compound & system & functional & remark & result \\
\hline
a-Si$_3$N$_4$ with 4.3 NH$_2$/nm² and 4.3 NH/nm² & etch step (*N)3Si(NH2) + HF(g) + NH3(g) → (*N)2SiF(NH2) + *NH + NH3(g) (HF breaking the Si-N back bond, with NH3 as the proton's relay), four-coordinate Si site, Si-N = 1.72/1.75/1.77/1.77 Å in the initial state, 1.77 Å bond dissociates, 1.16 nm² periodic cell & transition-state theory on HSE06-D3(BJ)//r2SCAN+rVV10 & r2SCAN+rVV10 missed its lab check on barriers; its edge-sharing tetrahedra may be unusually reactive; one patch of a glass that a learned potential made; one site of one small amorphous model; the surface is metastable, as it has a lower form & log10 of the rate constant of crossing the barrier in s⁻¹ (from the adsorbed state, 25 °C) -22.9; log10 of the rate constant of crossing the barrier in s⁻¹ (from the adsorbed state, 250 °C) -8.3; log10 of the rate constant of crossing the barrier in s⁻¹ (from the adsorbed state, 600 °C) -0.6 \\
hydroxylated α-cristobalite SiO$_2$(101) with 4.9 single silanols per nm² & reaction O-Ru(EtCp)* + H2O + H2O → O-Ru(OH)* + EtCpH + H2O (co-reactant's ligand exchange; following O-H* + Ru(EtCp)(dmpd) → O-Ru(EtCp)* + Hdmpd; the grafted Ru is bonded to one O and one OH of the surface; dmpd = 2,4-dimethylpentadienyl), periodic surface cell, 1.63 nm² & transition-state theory on r2SCAN+rVV10 & this method missed its lab check on barriers; a lower path may exist; a spin crossing wasn't calculated; the products lie above the transition state & log10 of the rate constant of crossing the barrier in s⁻¹ (from the adsorbed state, 100 °C) -3.4; log10 of the rate constant of crossing the barrier in s⁻¹ (from the adsorbed state, 200 °C) 0.0; log10 of the rate constant of crossing the barrier in s⁻¹ (from the adsorbed state, 300 °C) 2.2; log10 of the rate constant of crossing the barrier in s⁻¹ (from the adsorbed state, 400 °C) 3.7 \\
otherwise H-covered Si(001)-2×1, with its top three layers of Ge & reaction Cl* + H* → HCl(g) (recombinative desorption) at neighbouring atoms of two dimers in one row (Ge-Cl and Ge-H), periodic surface cell, 2.36 nm² & transition-state theory on r2SCAN+rVV10 & this method missed its lab check on barriers; the saddle may be that of another motion & log10 of the rate constant of crossing the barrier in s⁻¹ (400 °C) -3.4; log10 of the rate constant of crossing the barrier in s⁻¹ (600 °C) 0.9; log10 of the rate constant of crossing the barrier in s⁻¹ (800 °C) 3.5; log10 of the rate constant of crossing the barrier in s⁻¹ (1000 °C) 5.3 \\
Re(0001) with a terrace O density of 1.0 per nm² & etch step *ReO + *O → ReO2(g) (the Re is an adatom, and takes O from the terrace), 1.05 nm^2 surface supercell & transition-state theory on RPBE//r2SCAN+rVV10 & not checked against measurements; the products lie above the transition state & log10 of the rate constant of crossing the barrier in s⁻¹ (25 °C) 1.0; log10 of the rate constant of crossing the barrier in s⁻¹ (250 °C) 5.8; log10 of the rate constant of crossing the barrier in s⁻¹ (600 °C) 8.4 \\